Simulation summary

α-aluminum(III) oxide, complex of Cl incorporated on the O sublattice and the H interstitial (Cl(O)–H(i)), charge +1, spin 1/2, about C1 symmetry, nucleus: Cl with 4 Al at 2.14 to 2.26 Å, part of the defect, 3.64 Å from the atom with the most spin by DFT-HSE06 (remark: this charge is never the stable one; the isotropic part lacks core polarization; in a test radical the isotropic part was over 25% off the all-electron value) -> smallest-magnitude principal value of the ³⁵Cl hyperfine tensor -0.22 MHz, intermediate-magnitude principal value of the ³⁵Cl hyperfine tensor -0.48 MHz, ³⁵Cl principal hyperfine coupling constant of largest magnitude -0.51 MHz
4H-SiC (P63mc), Cl on C's site next to interstitial O, 4H polytype, charge 0, spin 1/2, on the quasi-cubic site of C, about Cs symmetry, nucleus: Cl with 2 Si at 2.10 to 2.21 Å and 1 O at 2.29 Å, part of the defect, 2.21 Å from the atom with the most spin by DFT-HSE06 (remark: the isotropic part lacks core polarization; in a test radical the isotropic part was over 25% off the all-electron value) -> smallest-magnitude principal value of the ³⁵Cl hyperfine tensor 78.1 MHz, intermediate-magnitude principal value of the ³⁵Cl hyperfine tensor 78.5 MHz, ³⁵Cl principal hyperfine coupling constant of largest magnitude 80.1 MHz